Relaxed structures from a DFT study of interstitial Cu at the Ga core of the perfect 60° dislocation in GaAs (F-43m)

They can include metastable forms and reference structures, such as a clean host or a free molecule. Learned potentials proposed many of the starting structures, and made any amorphous part.

The defect in the perfect supercell (As288CuGa288, charge -1), relaxed in r2SCAN:
577
Lattice="20.8284 -19.6372 0 20.8284 19.6372 0 0 0 16.0337" pbc="T T T"
As 20.828 -17.181 -0.001
Ga 23.142 -16.363 0.001
As 16.197 -13.907 -0.002
As 23.141 -13.909 -0.001
Ga 18.511 -13.09 -0.001
Ga 25.455 -13.092 0
As 18.511 -10.637 -0.001
As 25.454 -10.638 -0.001
Ga 13.883 -9.818 -0.001
Ga 20.825 -9.819 -0.001
Ga 27.767 -9.82 -0.001
As 13.884 -7.365 -0.001
As 20.825 -7.365 -0.002
Ga 9.257 -6.545 0.001
Ga 16.198 -6.546 0
Ga 23.139 -6.547 -0.001
Ga 30.079 -6.546 -0.001
As 9.262 -4.092 0.004
As 16.198 -4.093 0
As 30.076 -4.092 -0.001
As 37.032 -4.096 0.006
Ga 4.633 -3.272 0.005
Ga 11.574 -3.273 0.003
Ga 18.512 -3.275 -0.001
Ga 32.386 -3.271 0.002
As 4.631 -0.818 0.001
As 11.572 -0.82 0.001
As 18.513 -0.822 0
As 39.342 -0.815 0.001
Ga 0 0.004 0.002
Ga 6.944 0.001 0.001
Ga 13.885 -0.002 0.002
Ga 20.827 -0.005 0.003
Ga 34.706 0.01 0.001
As 20.829 2.447 0.003
As 6.943 2.455 0
As 13.885 2.451 0.001
As 34.709 2.462 -0.001
Ga 9.257 3.272 0.001
Ga 16.198 3.268 0.001
Ga 23.141 3.27 0.001
Ga 30.079 3.275 -0.002
Ga 37.024 3.276 -0.001
As 9.256 5.726 -0.001
As 16.199 5.723 0.001
As 23.142 5.724 0.001
As 30.082 5.729 -0.001
Ga 11.569 6.543 0.001
Ga 18.513 6.538 0.005
Ga 25.455 6.544 0.002
As 11.568 8.998 -0.001
As 18.515 8.992 0.003
As 25.458 8.998 0.002
Ga 13.88 9.815 0.002
Ga 20.828 9.813 0.004
Ga 27.771 9.818 0.003
As 13.881 12.27 0.001
As 20.832 12.268 0.007
As 27.772 12.272 0.002
Ga 16.194 13.087 0.007
Ga 23.146 13.092 0.004
As 23.148 15.546 0.003
Ga 18.515 16.369 0.008
Ga 19.669 -16.362 2.003
As 19.669 -13.909 2.002
As 26.612 -13.91 2.003
Ga 15.039 -13.088 2.003
Ga 21.983 -13.091 2.003
As 15.04 -10.636 2.003
As 21.982 -10.637 2.002
As 28.925 -10.638 2.002
Ga 10.413 -9.817 2.005
Ga 17.354 -9.818 2.004
Ga 24.295 -9.819 2.003
As 10.414 -7.364 2.004
As 17.355 -7.364 2.003
As 24.295 -7.366 2.002
As 31.237 -7.366 2.002
Ga 12.728 -6.546 2.005
Ga 19.668 -6.546 2.003
Ga 26.608 -6.547 2.002
Ga 33.548 -6.545 2.004
As 5.788 -4.092 2.007
As 12.732 -4.093 2.005
As 19.669 -4.093 2.003
As 26.602 -4.093 2
As 33.549 -4.09 2.002
Ga 8.102 -3.272 2.006
Ga 15.044 -3.274 2.006
Ga 21.982 -3.276 2.005
Ga 28.912 -3.272 2
Ga 35.861 -3.268 2
As 1.158 -0.817 2.003
As 8.101 -0.819 2.004
As 15.043 -0.821 2.005
As 21.984 -0.823 2.005
As 28.922 -0.818 2.001
As 35.865 -0.814 2.001
Ga 3.473 0.002 2.005
Ga 10.414 -0.001 2.005
Ga 17.356 -0.003 2.005
Ga 24.296 -0.001 2.004
Ga 31.234 0.004 2.001
Ga 38.179 0.005 2.004
As 3.471 2.455 2.004
As 10.414 2.453 2.004
As 17.357 2.451 2.004
As 24.298 2.452 2.003
As 31.238 2.457 2.001
As 38.183 2.457 2.002
Ga 5.785 3.273 2.005
Ga 12.727 3.27 2.005
Ga 19.67 3.268 2.006
Ga 26.611 3.273 2.005
Ga 33.548 3.285 2
As 12.726 5.724 2.004
As 19.671 5.722 2.007
As 26.613 5.726 2.004
As 33.552 5.737 2
Ga 8.098 6.545 2.004
Ga 15.04 6.541 2.005
Ga 21.984 6.541 2.007
Ga 28.926 6.546 2.005
As 15.041 8.996 2.003
As 21.986 8.996 2.006
As 28.928 9 2.005
Ga 10.41 9.817 2.004
Ga 17.355 9.813 2.006
Ga 24.3 9.817 2.006
As 17.357 12.269 2.006
As 24.302 12.271 2.006
Ga 19.669 13.091 2.007
Ga 26.616 13.091 2.007
As 19.673 15.545 2.006
Ga 21.988 16.366 2.006
Ga 20.829 -19.633 4.006
As 20.827 -17.18 4.006
Ga 23.141 -16.363 4.008
As 16.197 -13.907 4.006
As 23.14 -13.91 4.006
Ga 18.511 -13.089 4.007
Ga 25.454 -13.092 4.007
As 11.57 -10.635 4.008
As 18.512 -10.636 4.007
As 25.453 -10.638 4.006
Ga 13.883 -9.817 4.008
Ga 20.825 -9.818 4.007
Ga 27.766 -9.82 4.007
As 13.885 -7.364 4.008
As 20.826 -7.365 4.006
As 27.766 -7.366 4.006
Ga 9.257 -6.545 4.009
Ga 16.198 -6.546 4.008
Ga 23.139 -6.547 4.008
Ga 30.078 -6.546 4.006
As 9.261 -4.091 4.008
As 16.2 -4.093 4.009
As 23.138 -4.094 4.008
As 30.068 -4.093 4.001
As 37.029 -4.094 3.99
Ga 4.631 -3.272 4.011
Ga 11.574 -3.274 4.009
Ga 18.513 -3.275 4.008
Ga 25.45 -3.273 4.007
Ga 32.376 -3.269 3.998
As 4.629 -0.818 4.008
As 11.572 -0.82 4.008
As 18.513 -0.821 4.008
As 25.454 -0.82 4.007
As 32.392 -0.816 4.004
As 39.342 -0.816 4.005
Ga 6.944 0 4.009
Ga 13.885 -0.002 4.009
Ga 20.827 -0.005 4.009
Ga 27.766 0.001 4.007
Ga 34.7 0.018 3.998
As 20.828 2.448 4.007
As 6.942 2.454 4.008
As 13.885 2.452 4.008
As 27.768 2.454 4.007
As 34.708 2.468 4.001
Ga 9.256 3.272 4.009
Ga 16.199 3.269 4.009
Ga 23.141 3.27 4.009
Ga 30.081 3.275 4.007
Ga 37.024 3.278 4.006
As 9.255 5.726 4.007
As 16.199 5.724 4.008
As 23.142 5.724 4.01
As 30.084 5.728 4.008
Ga 11.568 6.543 4.009
Ga 18.513 6.54 4.011
Ga 25.455 6.544 4.009
Ga 32.396 6.55 4.008
As 11.568 8.997 4.007
As 18.514 8.995 4.009
As 25.457 8.999 4.009
Ga 13.88 9.814 4.006
Ga 20.827 9.814 4.01
Ga 27.77 9.818 4.01
As 13.881 12.27 4.005
As 20.83 12.27 4.007
As 27.772 12.272 4.01
Ga 16.192 13.089 4.006
Ga 23.144 13.091 4.01
As 23.145 15.545 4.009
Ga 18.513 16.369 4.006
Ga 35.817 -3.236 5.937
Ga 19.669 -16.36 6.011
As 19.67 -13.907 6.01
As 26.611 -13.911 6.011
Ga 15.039 -13.088 6.011
Ga 21.983 -13.089 6.012
As 15.041 -10.635 6.011
As 21.983 -10.636 6.01
As 28.923 -10.639 6.01
Ga 10.412 -9.817 6.013
Ga 17.355 -9.818 6.012
Ga 24.297 -9.819 6.012
As 10.414 -7.364 6.013
As 17.355 -7.364 6.012
As 24.296 -7.366 6.011
As 31.236 -7.366 6.009
Ga 12.727 -6.546 6.013
Ga 19.669 -6.546 6.012
Ga 26.608 -6.546 6.011
Ga 33.548 -6.55 6.006
As 5.793 -4.091 6.012
As 12.728 -4.092 6.013
As 19.669 -4.093 6.012
As 26.608 -4.092 6.009
As 33.529 -4.095 6
Ga 8.106 -3.272 6.013
Ga 15.042 -3.275 6.013
Ga 21.982 -3.275 6.012
Ga 28.919 -3.272 6.01
As 1.158 -0.816 6.01
As 8.101 -0.818 6.012
As 15.041 -0.821 6.013
As 21.983 -0.821 6.013
As 28.923 -0.818 6.01
As 35.863 -0.793 6
Ga 3.474 0.002 6.013
Ga 10.415 -0.001 6.013
Ga 17.355 -0.003 6.013
Ga 24.296 -0.002 6.012
Ga 31.235 0.004 6.009
Ga 38.184 0.007 6.006
As 3.47 2.455 6.011
As 10.414 2.453 6.012
As 17.356 2.45 6.012
As 24.298 2.452 6.012
As 31.239 2.457 6.01
As 38.183 2.459 6.01
Ga 5.785 3.273 6.013
Ga 12.728 3.27 6.013
Ga 19.671 3.264 6.012
Ga 26.61 3.272 6.012
Ga 33.551 3.279 6.01
As 12.726 5.724 6.012
As 19.671 5.719 6.013
As 26.612 5.726 6.013
As 33.554 5.731 6.01
Ga 8.096 6.544 6.012
Ga 15.04 6.539 6.014
Ga 21.984 6.542 6.014
Ga 28.925 6.546 6.013
As 15.04 8.996 6.01
As 21.986 8.997 6.013
As 28.927 9 6.013
Ga 10.407 9.816 6.011
Ga 17.352 9.811 6.011
Ga 24.3 9.817 6.014
As 17.359 12.27 6.009
As 24.301 12.272 6.013
Ga 19.672 13.088 6.009
Ga 26.615 13.092 6.014
As 19.673 15.542 6.009
Ga 21.988 16.369 6.011
As 20.828 -17.179 8.014
Ga 23.143 -16.361 8.016
As 16.198 -13.907 8.014
As 23.141 -13.908 8.015
Ga 18.512 -13.089 8.015
Ga 25.455 -13.091 8.016
As 11.569 -10.635 8.016
As 18.512 -10.636 8.015
As 25.455 -10.638 8.015
Ga 13.883 -9.818 8.017
Ga 20.826 -9.818 8.016
Ga 27.767 -9.82 8.015
As 13.884 -7.365 8.016
As 20.826 -7.365 8.015
As 27.766 -7.365 8.013
Ga 9.257 -6.545 8.017
Ga 16.198 -6.546 8.017
Ga 23.14 -6.547 8.016
Ga 30.078 -6.546 8.014
As 9.258 -4.092 8.018
As 16.198 -4.093 8.017
As 23.139 -4.093 8.015
As 30.077 -4.092 8.011
As 36.993 -4.068 7.967
Ga 4.642 -3.269 8.016
Ga 11.572 -3.274 8.018
Ga 18.512 -3.275 8.017
Ga 25.451 -3.274 8.015
Ga 32.385 -3.268 8.012
As 4.631 -0.816 8.018
As 11.57 -0.82 8.017
As 18.513 -0.821 8.016
As 25.454 -0.82 8.015
As 32.393 -0.816 8.013
As 39.338 -0.806 8.02
Ga 0.003 0.006 8.012
Ga 6.945 0.002 8.017
Ga 13.884 -0.003 8.018
Ga 20.826 -0.004 8.018
Ga 27.766 0.001 8.015
Ga 34.703 0.01 8.011
As 20.827 2.45 8.017
As 6.942 2.456 8.016
As 13.883 2.45 8.017
As 27.768 2.454 8.015
As 34.71 2.461 8.012
Ga 9.256 3.272 8.017
Ga 16.197 3.267 8.017
Ga 23.14 3.27 8.017
Ga 30.081 3.274 8.015
Ga 37.024 3.278 8.014
As 9.254 5.726 8.015
As 16.196 5.721 8.018
As 23.141 5.725 8.017
As 30.083 5.728 8.016
Ga 11.567 6.542 8.016
Ga 18.513 6.529 8.017
Ga 25.455 6.544 8.018
Ga 32.396 6.549 8.015
As 11.566 8.997 8.015
As 18.521 8.982 8.003
As 25.457 8.998 8.017
Ga 13.879 9.811 8.012
Ga 20.83 9.812 8.02
Ga 27.77 9.818 8.018
As 13.871 12.27 8.02
As 20.829 12.27 8.012
As 27.771 12.273 8.018
Ga 16.183 13.076 8.001
Ga 23.148 13.09 8.019
As 23.159 15.544 8.004
Ga 18.521 16.383 8.001
Ga 19.672 -16.36 10.021
As 19.671 -13.907 10.019
As 26.615 -13.905 10.019
Ga 15.04 -13.09 10.02
Ga 21.985 -13.089 10.02
As 15.041 -10.636 10.02
As 21.984 -10.636 10.019
As 28.926 -10.637 10.019
Ga 10.412 -9.818 10.021
Ga 17.355 -9.818 10.021
Ga 24.297 -9.818 10.02
As 10.413 -7.364 10.021
As 17.355 -7.365 10.02
As 24.297 -7.365 10.019
As 31.232 -7.367 10.018
Ga 12.727 -6.546 10.021
Ga 19.669 -6.546 10.02
Ga 26.61 -6.546 10.019
Ga 33.541 -6.548 10.023
As 5.787 -4.091 10.024
As 12.728 -4.092 10.021
As 19.669 -4.093 10.02
As 26.608 -4.092 10.018
As 33.539 -4.096 10.017
Ga 8.101 -3.274 10.023
Ga 15.041 -3.275 10.022
Ga 21.983 -3.275 10.021
Ga 28.92 -3.272 10.018
Ga 35.836 -3.25 10.016
As 1.168 -0.794 10.019
As 8.098 -0.821 10.021
As 15.041 -0.821 10.021
As 21.984 -0.821 10.021
As 28.924 -0.818 10.018
As 35.869 -0.801 10.017
Ga 3.483 0.016 10.024
Ga 10.412 -0.004 10.022
Ga 17.355 -0.004 10.021
Ga 24.296 -0.001 10.02
Ga 31.235 0.003 10.019
Ga 38.181 0.015 10.023
As 10.409 2.449 10.02
As 3.477 2.466 10.02
As 17.355 2.451 10.021
As 24.298 2.453 10.02
As 31.239 2.456 10.018
As 38.184 2.465 10.019
Ga 5.79 3.28 10.022
Ga 12.722 3.263 10.023
Ga 19.669 3.267 10.022
Ga 26.611 3.272 10.021
Ga 33.552 3.278 10.018
As 12.717 5.715 10.02
As 19.669 5.721 10.024
As 26.612 5.726 10.021
As 33.554 5.731 10.018
Ga 8.099 6.547 10.021
Ga 15.03 6.526 10.024
Ga 21.983 6.54 10.023
Ga 28.926 6.546 10.021
As 15.022 8.979 10.019
As 21.987 8.996 10.022
As 28.927 9 10.022
Ga 17.352 9.72 10.025
Ga 10.41 9.815 10.021
Ga 24.301 9.815 10.023
As 17.353 12.211 10.025
As 24.302 12.27 10.022
Ga 19.691 13.076 10.026
Ga 26.616 13.092 10.023
Cu 17.376 14.714 9.983
As 19.728 15.568 10.025
Ga 22.075 16.4 10.027
Ga 20.834 -19.628 12.029
As 20.831 -17.177 12.024
Ga 23.145 -16.359 12.026
As 16.197 -13.907 12.024
As 23.143 -13.907 12.024
Ga 18.512 -13.09 12.024
Ga 25.456 -13.09 12.025
As 11.569 -10.636 12.025
As 18.512 -10.637 12.024
As 25.455 -10.636 12.024
Ga 13.883 -9.818 12.025
Ga 20.826 -9.819 12.024
Ga 27.768 -9.819 12.024
As 13.884 -7.364 12.025
As 20.826 -7.365 12.024
As 27.767 -7.365 12.024
Ga 9.256 -6.544 12.026
Ga 16.198 -6.547 12.025
Ga 23.14 -6.547 12.024
Ga 30.079 -6.545 12.025
As 9.258 -4.091 12.027
As 16.198 -4.093 12.025
As 23.14 -4.093 12.024
As 30.077 -4.092 12.022
As 37.015 -4.084 12.043
Ga 4.645 -3.27 12.037
Ga 11.571 -3.274 12.027
Ga 18.511 -3.275 12.025
Ga 25.452 -3.274 12.024
Ga 32.385 -3.268 12.024
As 4.631 -0.817 12.027
As 11.57 -0.821 12.025
As 18.512 -0.821 12.025
As 25.454 -0.82 12.024
As 32.393 -0.816 12.023
As 39.343 -0.802 12.023
Ga 6.945 0.001 12.027
Ga 13.884 -0.003 12.027
Ga 20.826 -0.003 12.026
Ga 27.766 0 12.024
Ga 34.703 0.01 12.023
As 6.943 2.454 12.025
As 13.883 2.45 12.025
As 20.826 2.45 12.026
As 27.768 2.454 12.024
As 34.71 2.461 12.022
Ga 9.256 3.271 12.026
Ga 16.197 3.266 12.027
Ga 23.139 3.27 12.025
Ga 30.081 3.274 12.024
Ga 37.024 3.277 12.025
As 9.254 5.724 12.024
As 16.197 5.721 12.026
As 23.141 5.724 12.027
As 30.083 5.728 12.025
Ga 11.567 6.539 12.027
Ga 18.515 6.526 12.037
Ga 25.454 6.545 12.027
Ga 32.396 6.548 12.024
As 11.566 8.994 12.024
As 18.523 8.979 12.04
As 25.456 8.999 12.026
Ga 13.878 9.808 12.029
Ga 20.832 9.811 12.028
Ga 27.77 9.818 12.027
As 13.869 12.265 12.023
As 20.83 12.27 12.039
As 27.771 12.272 12.027
Ga 23.149 13.087 12.027
As 23.163 15.541 12.041
Ga 16.183 13.065 12.051
Ga 18.531 16.387 12.051
Ga 19.671 -16.36 14.029
As 19.67 -13.907 14.028
As 26.612 -13.91 14.028
Ga 15.039 -13.089 14.029
Ga 21.984 -13.089 14.029
As 15.041 -10.636 14.028
As 21.984 -10.636 14.028
As 28.924 -10.639 14.028
Ga 10.411 -9.816 14.029
Ga 17.354 -9.818 14.029
Ga 24.297 -9.819 14.029
As 10.413 -7.363 14.029
As 17.355 -7.365 14.028
As 24.297 -7.365 14.028
As 31.236 -7.368 14.028
Ga 33.547 -6.551 14.034
Ga 12.727 -6.546 14.03
Ga 19.669 -6.547 14.028
Ga 26.609 -6.545 14.028
As 5.797 -4.093 14.038
As 12.728 -4.093 14.03
As 19.668 -4.093 14.028
As 26.609 -4.092 14.027
As 33.536 -4.096 14.027
Ga 8.107 -3.272 14.036
Ga 15.041 -3.275 14.031
Ga 21.98 -3.275 14.028
Ga 28.921 -3.272 14.028
As 1.159 -0.816 14.031
As 8.102 -0.818 14.031
As 15.041 -0.822 14.03
As 21.983 -0.821 14.029
As 28.924 -0.818 14.027
As 35.868 -0.8 14.026
Ga 3.475 0.003 14.031
Ga 10.415 -0.001 14.031
Ga 17.355 -0.004 14.031
Ga 24.295 -0.001 14.029
Ga 31.235 0.003 14.03
Ga 38.185 0.009 14.034
As 17.356 2.449 14.03
As 3.472 2.456 14.029
As 10.414 2.453 14.03
As 24.297 2.453 14.028
As 31.239 2.456 14.027
As 38.184 2.459 14.028
Ga 5.786 3.273 14.03
Ga 12.728 3.269 14.031
Ga 19.671 3.263 14.035
Ga 26.61 3.273 14.029
Ga 33.551 3.277 14.028
As 12.726 5.724 14.03
As 19.675 5.715 14.038
As 26.612 5.727 14.029
As 33.553 5.73 14.028
Ga 8.097 6.544 14.029
Ga 15.04 6.539 14.031
Ga 21.985 6.541 14.033
Ga 28.925 6.546 14.03
As 15.04 8.995 14.031
As 21.986 8.996 14.033
As 28.926 9 14.03
Ga 10.409 9.814 14.029
Ga 17.354 9.807 14.037
Ga 24.3 9.816 14.033
As 17.364 12.264 14.042
As 24.302 12.271 14.032
Ga 19.674 13.088 14.043
Ga 26.616 13.091 14.033
As 19.68 15.54 14.042
Ga 21.993 16.368 14.037
Ga 35.836 -3.25 14.075
As 11.568 -10.633 16.032
As 27.767 -7.365 16.032
As 23.136 -4.094 16.031
Ga 25.448 -3.274 16.031
As 25.453 -0.82 16.032
As 32.395 -0.817 16.031
Ga 27.765 0.001 16.032
As 27.767 2.455 16.032
Ga 32.394 6.552 16.031
